Computed values

r2SCAN predicts that an aluminum–hydrogen defect pair (Al_{Ga}–H_{i}) in alpha-GaN (in its lowest form at each charge) (remark: not checked against measurements) has a P_min (q = +1, E_F at VBM), lowest principal value of the elastic dipole tensor P_ij (P > 0 for expansion) of 5.9 eV, a second-largest principal value of the elastic dipole tensor P_ij at q = +1 with the Fermi level at the valence band edge (positive sign for expansion) of 6.0 eV and a largest principal elastic dipole component, q = +1, Fermi level referenced to and set at the VBM (positive sign for lattice dilation) of 7.3 eV.